First-principles data

saddle point for gas-phase formation of Ni(SiClF2)Cl from NiCl2 and SiF2 by insertion, singlet path | ωB97X-D3(BJ) (remark: spin-contaminated) | interatomic distance R(Ni-Cl) of the cleaving bond: 2.21 Å | Mayer bond order of the scissile nickel–chlorine bond: 0.69 | length of the developing nickel–silicon bond: 2.62 Å | Ni–Si Mayer bond order (forming bond): 0.33 | length of the developing silicon–chlorine bond: 2.41 Å | Si–Cl Mayer bond order (forming bond): 0.53
transition state of the gas-phase silylation Ni(tmeda)Cl2 + SiH4 → Ni(tmeda)(SiH3)Cl + HCl, singlet path; tmeda: tetramethylethylenediamine | ωB97X-D3(BJ) | interatomic distance R(Ni-Cl) of the cleaving bond: 2.66 Å | Mayer bond order of the scissile nickel–chlorine bond: 0.32 | interatomic distance R(H-Si) of the cleaving bond: 1.81 Å | Mayer bond order of the scissile hydrogen–silicon bond: 0.28 | length of the developing nickel–silicon bond: 2.31 Å | Ni–Si Mayer bond order (forming bond): 0.69